First-principles data

According to revTPSS, C15b Laves phase MgCu4Sn (at 16 GPa) (remark: doubtful) has a DOS near EF (about ±0.2 eV) of 0.140 states/eV per atom.